Computed values

1. Ba5Fe4S11 (Pmn21): r²SCAN+rVV10 5p orbital population per Ba atom (occupied states) 6.0, normalized first moment of the occupied Ba 5p projected density of states about the VBM -12.31 eV, 3d orbital population per Fe atom (occupied states) 6.2, normalized first moment of the occupied Fe 3d projected density of states about the VBM -3.77 eV, 3p orbital population per S atom (occupied states) 5.1, normalized first moment of the occupied S 3p projected density of states about the VBM -2.20 eV
2. tetragonal Cs₂KGdF₆ (I4/m, no. 87): r2SCAN meta-GGA 5p orbital population per Cs atom (occupied states) 5.9, normalized first moment of the occupied Cs 5p projected density of states about the VBM -5.34 eV, 3p orbital population per K atom (occupied states) 6.0, normalized first moment of the occupied K 3p projected density of states about the VBM -9.69 eV, 5d orbital population per Gd atom (occupied states) 1.0, normalized first moment of the occupied Gd 5d projected density of states about the VBM -1.96 eV
3. Bi2Sn2Te5 (P-3m1): r²SCAN+rVV10 6s orbital population per Bi atom (occupied states) 2.0, band center ε_6s − EF of occupied Bi states -11.68 eV, 6p orbital population per Bi atom (occupied states) 2.7, 5s orbital population per Sn atom (occupied states) 1.8, band center ε_5s − EF of occupied Sn states -6.57 eV, 5p orbital population per Sn atom (occupied states) 2.1
4. triclinic (NO)(IF₅)(NO₃) (P1̄, no. 2): r²SCAN+rVV10 2p orbital population per F atom (occupied states) 5.4, normalized first moment of the occupied F 2p projected density of states about the VBM -3.74 eV
5. rhombohedral NbCo₄Ga₃ (R3̄m, no. 166): r2SCAN meta-GGA 4p orbital population per Ga atom (occupied states) 2.4, band center ε_4p − EF of occupied Ga states -4.13 eV
6. rhombohedral Cs₃LiTh₃Te₈ (R3̄m, no. 166): r²SCAN+rVV10 5p orbital population per Cs atom (occupied states) 6.0, normalized first moment of the occupied Cs 5p projected density of states about the VBM -8.73 eV, 6d orbital population per Th atom (occupied states) 2.4, 5f orbital population per Th atom (occupied states) 0.6, normalized first moment of the occupied Th 5f projected density of states about the VBM -1.02 eV, 5s orbital population per Te atom (occupied states) 1.7
7. Bi2In2Se5 (P-3m1): r²SCAN+rVV10 4p orbital population per Se atom (occupied states) 4.5, band center ε_4p − EF of occupied Se states -3.53 eV
8. tetragonal La₂RuInC (P4/mmm, no. 123): r2SCAN meta-GGA 5s orbital population per In atom (occupied states) 1.2, band center ε_5s − EF of occupied In states -5.55 eV, 5p orbital population per In atom (occupied states) 1.9, band center ε_5p − EF of occupied In states -1.60 eV, 2p orbital population per C atom (occupied states) 3.1, band center ε_2p − EF of occupied C states -3.12 eV
9. LaAg3Ga3 (P21/m): r2SCAN meta-GGA 5d orbital population per La atom (occupied states) 2.2, band center ε_5d − EF of occupied La states -2.30 eV, 4f orbital population per La atom (occupied states) 0.2, band center ε_4f − EF of occupied La states -1.71 eV, 4d orbital population per Ag atom (occupied states) 9.7, band center ε_4d − EF of occupied Ag states -5.17 eV
10. monoclinic RbUO₂(AsO₄) (C2/c, no. 15): r2SCAN meta-GGA 4s orbital population per As atom (occupied states) 0.5, normalized first moment of the occupied As 4s projected density of states about the VBM -8.26 eV, 4p orbital population per As atom (occupied states) 1.1, normalized first moment of the occupied As 4p projected density of states about the VBM -4.66 eV, 2p orbital population per O atom (occupied states) 4.7, normalized first moment of the occupied O 2p projected density of states about the VBM -2.23 eV
11. trigonal BaAgScF₆ (P3̄1c, no. 163): r2SCAN meta-GGA 4d orbital population per Ag atom (occupied states) 10, normalized first moment of the occupied Ag 4d projected density of states about the VBM -0.59 eV, 5p orbital population per Ba atom (occupied states) 5.9, normalized first moment of the occupied Ba 5p projected density of states about the VBM -10.75 eV, 3d orbital population per Sc atom (occupied states) 1.0, normalized first moment of the occupied Sc 3d projected density of states about the VBM -4.28 eV
12. tetragonal MoCr₃Pd₁₂ (P4/mmm, no. 123): r2SCAN meta-GGA 4d orbital population per Mo atom (occupied states) 5.0, band center ε_4d − EF of occupied Mo states -3.10 eV, 3d orbital population per Cr atom (occupied states) 4.8, band center ε_3d − EF of occupied Cr states -1.80 eV, 4d orbital population per Pd atom (occupied states) 9.3, band center ε_4d − EF of occupied Pd states -2.97 eV
13. orthorhombic Nb₁₂Sn₃Bi (Pmmm, no. 47): r2SCAN meta-GGA 6s orbital population per Bi atom (occupied states) 1.4, band center ε_6s − EF of occupied Bi states -12.07 eV, 6p orbital population per Bi atom (occupied states) 3.3, band center ε_6p − EF of occupied Bi states -4.02 eV
14. orthorhombic CuNiS₂ (Cmc2₁, no. 36): r2SCAN meta-GGA 3d orbital population per Cu atom (occupied states) 9.6, band center ε_3d − EF of occupied Cu states -2.44 eV, 3d orbital population per Ni atom (occupied states) 8.6, band center ε_3d − EF of occupied Ni states -2.50 eV, 3p orbital population per S atom (occupied states) 4.7, band center ε_3p − EF of occupied S states -4.14 eV
15. tetragonal Mg₂InGa₉ (P4/mmm, no. 123): r2SCAN meta-GGA 4p orbital population per Ga atom (occupied states) 2.0, band center ε_4p − EF of occupied Ga states -3.97 eV
16. orthorhombic Sr₂Pt₃In₅ (Cmc2₁, no. 36): r2SCAN meta-GGA 5d orbital population per Pt atom (occupied states) 9.2, band center ε_5d − EF of occupied Pt states -3.13 eV, 5s orbital population per In atom (occupied states) 1.3, band center ε_5s − EF of occupied In states -5.57 eV, 5p orbital population per In atom (occupied states) 2.1, band center ε_5p − EF of occupied In states -2.94 eV
17. tetragonal La₂Rh₃AuSb₄ (P4̄m2, no. 115): r2SCAN meta-GGA 5d orbital population per La atom (occupied states) 2.2, band center ε_5d − EF of occupied La states -2.50 eV, 4f orbital population per La atom (occupied states) 0.2, band center ε_4f − EF of occupied La states -1.65 eV, 4d orbital population per Rh atom (occupied states) 8.5, band center ε_4d − EF of occupied Rh states -2.58 eV
18. triclinic C₁₄H₁₃IN₂PdS (P1̄, no. 2): r²SCAN+rVV10 2p orbital population per C atom (occupied states) 2.8, normalized first moment of the occupied C 2p projected density of states about the VBM -4.91 eV, 3p orbital population per S atom (occupied states) 3.8, normalized first moment of the occupied S 3p projected density of states about the VBM -3.73 eV, 5p orbital population per I atom (occupied states) 5.5, normalized first moment of the occupied I 5p projected density of states about the VBM -1.07 eV
19. triclinic C₈H₉I₃O₂Te (P1̄, no. 2): r²SCAN+rVV10 2p orbital population per C atom (occupied states) 2.8, normalized first moment of the occupied C 2p projected density of states about the VBM -5.15 eV, 1s orbital population per H atom (occupied states) 0.7, normalized first moment of the occupied H 1s projected density of states about the VBM -5.42 eV, 2p orbital population per O atom (occupied states) 4.1, normalized first moment of the occupied O 2p projected density of states about the VBM -4.79 eV
20. CdCo(AsO4)(OH) (Pnma): r²SCAN+U 4s orbital population per As atom (occupied states) 0.5, normalized first moment of the occupied As 4s projected density of states about the VBM -9.57 eV, 4p orbital population per As atom (occupied states) 1.2, normalized first moment of the occupied As 4p projected density of states about the VBM -5.67 eV, 2p orbital population per O atom (occupied states) 5.1, normalized first moment of the occupied O 2p projected density of states about the VBM -3.70 eV
21. tetragonal Y₂PdCu₄Ga₃ (P4̄m2, no. 115): r2SCAN meta-GGA 4s orbital population per Ga atom (occupied states) 1.3, band center ε_4s − EF of occupied Ga states -6.76 eV, 4p orbital population per Ga atom (occupied states) 2.6, band center ε_4p − EF of occupied Ga states -2.80 eV
22. orthorhombic C₄H₇NO₂S (P2₁2₁2₁, no. 19): r²SCAN+rVV10 2p orbital population per N atom (occupied states) 3.6, normalized first moment of the occupied N 2p projected density of states about the VBM -7.24 eV, 3p orbital population per S atom (occupied states) 4.0, normalized first moment of the occupied S 3p projected density of states about the VBM -2.17 eV
23. triclinic Ti₆VO₁₂ (P1̄, no. 2): r²SCAN+U 3d orbital population per Ti atom (occupied states) 2.0, normalized first moment of the occupied Ti 3d projected density of states about the VBM -4.72 eV, 3d orbital population per V atom (occupied states) 3.1, normalized first moment of the occupied V 3d projected density of states about the VBM -3.11 eV, 2p orbital population per O atom (occupied states) 5.0, normalized first moment of the occupied O 2p projected density of states about the VBM -5.24 eV
24. YPt2Ge (Cmcm): r2SCAN meta-GGA 4p orbital population per Ge atom (occupied states) 2.9, band center ε_4p − EF of occupied Ge states -4.27 eV